Computed values

formula & space group & case & theory & remark & result \\
\hline
hafnium(IV) oxide & #29 & defect pair of C on the O site and Zr on the Hf site, charge -1, spin 1/2, on the O site with 4 Hf at a mean 2.18 Å, about C1 symmetry, nucleus: Hf with 7 O at 2.04 to 2.25 Å, 4.22 Å from the atom with the most spin & PBEsol on HSE06 geometries & this charge is never the stable one; the electron may be partly the host's own & net spin within the atom's Voronoi cell 0.006 electrons \\
GaN(10-10) facet whose top Ga atoms each carry one OH and whose top N atoms each carry one H & - & etch step *NH + HF(g) → F (on 1 Ga) + *NH-H (HF splitting its H-F bond), 0.99 nm² surface cell & r2SCAN+rVV10 & - & vibrational zero-point correction to ΔE‡ with respect to the pre-reaction adsorption complex -0.09 eV; transition-state ZPVE relative to that of the separated reactants -0.01 eV; zero-point contribution to the adsorption energy of the reactant 0.08 eV; vibrational zero-point correction to the product energy with respect to the infinitely separated reactants 0.12 eV \\
Zn diffusion in bulk bcc Mo & - & - & GGA-PBEsol & the same calculation in r2SCAN missed its lab check & migration energy of the substitutional zinc–molybdenum vacancy complex 1.36 eV \\
fluorinated MgO(111), with 13.1 bridging F per nm² & - & recoil ejection of O from the surface, O bonded to 6 Mg atoms of the slab and 2.18 Å lower than the highest atom, initial velocity along the outward normal, 0.91 nm² supercell, T = 0 K & PBEsol on r2SCAN geometries & not checked against measurements & ΔE for removal of neutral O to infinity (all atoms frozen) 10.17 eV \\
amorphous In-Ga mixed oxide with a molar In-to-Ga ratio of 2:1 & - & O atom (bonded to 3 In and 1 Ga; 2.79 Å from the defect) at interstitial H (charge -1; as H on metal; nearest metals In at 1.8 Å, Ga at 2.5 Å, Ga at 2.8 Å, Ga at 2.9 Å and Ga at 3.0 Å) & HSE06 on r2SCAN geometries & such values missed their lab check; a learned potential made the glass; usually not the lowest form at this charge; includes a lasting rearrangement of the glass; the sign means little, as η is near 1 & electric quadrupole coupling constant C_Q of the O-17 nucleus -2.70 MHz \\
a-InGaZnO (In:Ga:Zn = 1:2:1) & - & O atom (bonded to 2 Ga and 2 Zn; 3.07 Å from the defect) at interstitial H (charge +1; as a hydroxyl; nearest metals Ga at 2.4 Å, Ga at 2.4 Å, Zn at 2.6 Å, Zn at 2.7 Å and In at 2.8 Å) & r²SCAN & such values missed their lab check; a learned potential made the glass & electric quadrupole coupling constant C_Q of the O-17 nucleus -3.08 MHz; asymmetry parameter of the nuclear quadrupole interaction 0.17 \\
bixbyite scandium sesquioxide & - & Ce on the Sc site, site 8a, first coordination shell 6 × O, average site–O distance 2.12 Å & r2SCAN with HSE06 band edges & such peaks were too low in GaN; not checked against measurements & emission maximum assuming radiative hole capture by a center of charge 0 2.66 eV \\
interstitial O near the interface of orthorhombic Hf0.5Zr0.5O2(100) on amorphous Al2O3 & - & 4.1 Å into the amorphous Al2O3 from interface 1, bonded to 3 Al at charge 0, bonded to 3 Al at charge -2 & HSE06 & one site in one model; its depth differs with its charge & total spin magnetization in charge state -1 1 Bohr magnetons; d(O–Al), shortest bond of the O atom, q = -1 1.835 Å; atomic charge of O in the intrinsic atomic orbital basis, charge state -1 -0.70 e; peak single-atom spin from Hirshfeld population analysis, on O, in the -1 charge state 0.47 Bohr magnetons \\
unpassivated Si(111) surface in the 2×2 adatom–rest-atom structure & - & C atom (bonded to 3 H and C) of intact adsorbed EtSH, adsorbate coverage of 0.65 per nm² & HSE06 ΔSCF on r2SCAN+rVV10 geometries & not checked against measurements; the real surface's full reconstruction is left out; at best metastable, as a reacted form is lower & ΔEB(C 1s) relative to C bonded to 3 H and C in C2H5SH(g) -0.42 eV \\
cristobalite-like GeSe2 & I-42d & Ba on Ge's site & HSE06 & this charge state isn't settled & nearest-neighbour distance dNN of Ba (neighbour: Se), charge +2 3.19 Å; off-center distance of the Ba dopant, charge state +2 2.19 Å; nearest-neighbour distance dNN of Ba (neighbour: Se), charge +1 3.09 Å; off-center distance of the Ba dopant, charge state +1 2.68 Å; nearest-neighbour distance dNN of Ba (neighbour: Se), charge 0 3.00 Å; off-center distance of the Ba dopant, charge state 0 3.03 Å \\
fragmentation of adsorbed CH2NCHCH into CHCHN and CH2 adspecies on Al-terminated Ni2Al3(10-11) & - & - & RPBE//rev-vdW-DF2 & not checked against measurements & ΔE of reaction with adsorbates at infinite separation -0.80 eV \\
amorphous In-Ga mixed oxide with a molar In-to-Ga ratio of 1:2 & - & Ga atom (neighbours O at 1.87, 1.87, 1.87 and 1.99 Å; H at 1.78 Å; nearest metal In at 3.00 Å; 1.78 Å from the defect) at interstitial H (charge -1; as H on metal; nearest metals Ga at 1.8 Å, In at 2.0 Å, In at 2.7 Å, Ga at 3.2 Å and In at 3.4 Å) & LAK ΔSCF on r2SCAN geometries & not checked against measurements; a learned potential made the glass; usually not the lowest form at this charge; without the cell's charged background, about 0.2 eV higher per unit of positive charge & Ga 2p binding energy relative to the average for gallium in the defect-free film -0.15 eV \\
product complex of the vapor-phase ligand redistribution WBr5 + GeH4 → WHBr4 + GeH3Br & - & S = 1/2 & PW6B95-D3(BJ)//ωB97X-D3(BJ) & not checked against measurements; strong spin-orbit coupling is left out & H(298 K) − ΣH(free reactants, 298 K) -19.7 kJ mol⁻¹ \\
a-InGaZnO (In:Ga:Zn = 2:1:2) & - & O atom (bonded to 2 In and 2 Zn at 1.98 to 2.27 Å), non-defective cell, melt-quench realization 5 & HSE06 on r2SCAN geometries & such values missed their lab check; a learned potential made the glass & electric quadrupole coupling constant C_Q of the O-17 nucleus 6.35 MHz \\
bare monoclinic ZrO2(-111) & - & surface O atom (bonded to 2 Zr, and to Al of the adsorbate; level with the adsorbate-free surface's top heavy atom) beside intact adsorbed AlCl3, coverage 0.75 per nm² & r2SCAN+rVV10 & at best metastable, as a reacted form is lower & min. O-Zr bond distance 2.09 Å; distance from O to its farthest bonded Zr neighbor 2.18 Å; substrate–adsorbate bond distance d(O–Al) 1.74 Å \\
amorphous Si2N2O with 1.7 NH2, 3.4 OH and 3.4 NH per nm² & - & etch step (*N)(*O)2SiF + HF(g) + HF(g) → (*N)(*O)SiF2 + *OH + HF(g) (HF breaking the Si-O back bond, with a second HF as the proton's relay), at the Si that starts bonded to F at 1.59, O at 1.62, O at 1.62 and N at 1.70 Å, whose 1.62 Å bond breaks, 1.18 nm² cell & transition-state theory on RPBE//r2SCAN+rVV10 & r2SCAN+rVV10 missed its lab check on barriers; its edge-sharing tetrahedra may be unusually reactive; one patch of a glass that a learned potential made; one site of one small amorphous model; the surface is metastable, as it has a lower form & base-10 logarithm of the first-order rate constant in s⁻¹ for reaction of the adsorbed reactant at 25 °C -13.8; base-10 logarithm of the first-order rate constant in s⁻¹ for reaction of the adsorbed reactant at 250 °C -2.7; base-10 logarithm of the first-order rate constant in s⁻¹ for reaction of the adsorbed reactant at 600 °C 3.2 \\
a-InGaZnO (In:Ga:Zn = 1:1:4) with one O atom replaced by F & - & oxygen site, original nearest neighbors: Ga 1.82 Å, Zn 1.90 Å, Zn 1.94 Å & DD-PBE0 & a learned potential made the glass; not checked against measurements; one site in one model; one of its charges may have a lower form & (+1/−1) charge transition level below the CBM -0.09 eV \\
Sn substituted for Al at the (211) twin boundary of the θ phase CuAl2 & - & solute concentration per unit boundary area: 1.36 nm⁻² & RPBE & not checked against measurements; may include another fault beside the boundary & segregation energy at the most favorable site relative to the corresponding bulk CuAl2 site, negative if segregating -0.10 eV \\
β-gallium sesquioxide & #12 & defect pair of Cl on the O site and Mg on the Ga site, charge +1, spin 1/2, on the O site with 3 Ga at a mean 1.91 Å and the Ga site with 6 O at a mean 2.00 Å, about C1 symmetry, nucleus: Ga with 6 O at 1.93 to 2.09 Å, 2.09 Å from the atom with the most spin & HSE06 & the isotropic part lacks core polarization & ⁶⁹Ga principal hyperfine coupling constant (smallest in magnitude) -40.7 MHz; ⁶⁹Ga principal hyperfine coupling constant (second largest in magnitude) -41.4 MHz; gallium-69 hyperfine parameter along the principal axis of strongest coupling -42.2 MHz \\
Rh(111) surface carrying 8.0 adsorbed oxygen atoms per nm², with no termination before adsorption & - & reaction O(g) → O(surface), 0.75 nm² surface cell & rev-vdW-DF2//r2SCAN+rVV10 & r2SCAN+rVV10 missed its lab check; r2SCAN+rVV10's magnetism here may be an artefact & coverage-averaged reaction energy, 0 → this coverage -4.98 eV \\
Ru2Si & Pnma & free-standing 0.2 nm thick (010) film, 1 atomic layer & r²SCAN & not checked against measurements; magnetic here, unlike the bulk, perhaps spuriously & per-atom excess energy E_exc vs. bulk (0 K) 1.906 eV/atom; (E − E_bulk)/A at 0 K (A the nominal surface area) 2.35 J/m² \\
Pt_i in amorphous Ni50Ta50 & - & geometry-optimized from the largest cavities, site average & PBEsol on r2SCAN geometries & not checked against measurements; a learned potential made the glass & solution energy with bulk platinum as the reference state -0.54 eV; saddle-point solution energy of the lowest-barrier hop vs. bulk Pt 1.22 eV \\
N2H4 adsorbed on bare hexagonal La2O3(0001) & - & coverage 0.83 × 10¹⁴ cm⁻², molecular state & r2SCAN+rVV10 & - & net Bader charge of the adsorbate 0.02 e; adsorption-induced change in vacuum level, ΔE_vac -0.44 eV \\
amorphous Ga-Zn mixed oxide with a molar Ga-to-Zn ratio of 1:1 & - & Zn atom (with a share of the trapped electrons; neighbours O at 1.98, 1.98 and 2.28 Å; nearest metal Ga at 2.38 Å; 2.39 Å from the defect) at interstitial H (charge -1; as a hydroxyl; nearest metals Ga at 2.3 Å, Zn at 2.4 Å, Zn at 2.6 Å, Zn at 2.7 Å and Zn at 2.9 Å) & r²SCAN & not checked against measurements; a learned potential made the glass; metals trap two of the electrons; without the cell's charged background, about 0.2 eV higher per unit of positive charge; with the core hole its sign may differ & initial-state Zn 1s core-level binding energy shift relative to the Zn average in the defect-free film 0.51 eV; initial-state Zn 1s core-level binding energy shift relative to the same atom in the defect-free structure 0.82 eV \\
HfO2/SiO2 on Si(001) & - & O atom (bonded to 2 Si at 1.60 to 1.63 Å with an angle of 136°; 4.9 Å from the defect's centre; 1.7 Å into the amorphous SiO2 from the SiO2/HfO2 interface nearest the channel's upper face) at an O vacancy (charge 0; 0.1 Å into the amorphous HfO2 from the SiO2/HfO2 interface nearest the channel's upper face) in a stack & PBEsol ΔSCF on HSE06 geometries & atoms' shifts narrowly missed their lab check; one small model of the interface; includes a wider rearrangement of the stack; atoms move off their sites & O 1s XPS peak shift on the binding-energy scale, measured from the mean position inside the defect-free amorphous SiO2 covering the top of the channel -0.10 eV; initial-state (ground-state) contribution to the O 1s CLS vs. the mean line in defect-free amorphous SiO2 on the upper face of the channel -0.18 eV; final-state (screening) part of the O 1s shift relative to the mean line inside the amorphous SiO2 on the channel's upper face without the defect 0.08 eV \\
Ru(C6H6)(tmm) adsorbed on Ru(0001) precovered with 10.1 O per nm² & - & 1.59 nm² cell, tmm: trimethylenemethane & RPBE//rev-vdW-DF2 & the same calculation in rev-vdW-DF2 missed its lab check on clean surfaces & energy of adsorption (negative = exothermic) 0.53 eV; adsorption energy penalty vs. the clean surface (positive = weaker binding) 0.35 eV \\
molybdenum monophosphide & #187 & free-standing (11-20) slab, 1.13 nm thick,, 7 atomic planes, ordered array of 5.6 H adatoms per nm² on the upper surface, at 300 K, current flow in the [1-100] direction & PBEsol on rescaled r2SCAN geometries & not checked against measurements; functionals differ widely on its moments & ballistic conductance per unit width 3.75 G₀/nm; ballistic electrical conductance divided by cross-section area 0.258 ×10¹⁵ S/m²; area-normalized ballistic conductance relative to bulk 0.416; σ/σ_bulk in the constant relaxation time approximation with τ = τ_bulk 0.106; majority-spin ballistic conductance fraction G_maj/(G_maj + G_min) 57 % \\
Si28B24N54C8H10 model of amorphous SiBCN with 8 at.% hydrogen & - & one Xe atom & rev-vdW-DF2 on r2SCAN+rVV10 geometries & not checked against measurements; the glass is a bond-switching model; in some cells counted from a lower form of the glass, or what the saddle joins is unconfirmed, or a structure isn't fully relaxed, or the barrier is only a lower bound for its path, or one of the path's saddles is unconfirmed, so the barrier may be too low & diffusion energy barrier ΔE_diff (top of the easiest pathway through the glass, with the lowest-energy site as zero), median value for 5 cells 3.52 eV \\
isolated neutral Hf–Tl atom pair & - & spin-polarized (unrestricted), lowest state found & scalar-relativistic Hartree-Fock & unlike r2SCAN's & net number of unpaired spins at a separation of 0.7 Å 5; net number of unpaired spins at a separation of 0.8 Å 5; net number of unpaired spins at a separation of 0.9 Å 5; net number of unpaired spins at a separation of 1 Å 5; net number of unpaired spins at a separation of 1.6 Å 5; net number of unpaired spins at a separation of 1.8 Å 3 \\
perovskite-type CaTiO3 in which strontium replaces 1 of the calcium atoms and zirconium replaces 1 of the titanium atoms in 8 formula units & - & P1, one SQS, σij = 0, pseudocubic frame with a ≤ b ≤ c & PBEsol on r2SCAN+rVV10 geometries & not checked against measurements & average BEC of O along a -3.05 e; site-averaged b-axis Born effective charge of oxygen -3.02 e; mean oxygen Born dynamical charge along c -3.01 e \\
reaction IrCp(CO)2* → Ir(CO)2* + (Cp)* on Ir(111) precovered with 5.6 CO per nm² & - & surface cell area 1.61 nm² & RPBE//rev-vdW-DF2 & - & ETS − E(gas-phase reactant) 1.14 eV; ΔEa,app (covered − clean), with gas-phase reference states 2.07 eV \\
homogeneous gas-phase protolytic reaction between SiCl(CH3)2(OH) and H2O producing SiCl(CH3)(OH)2 and CH4 & - & - & PBE0-D3(BJ)//ωB97X-D3(BJ) & the same calculation in ωB97M-V missed its lab check on activation energies & enthalpy of the singlet transition state relative to the separated reactants at 298 K 151.0 kJ mol⁻¹ \\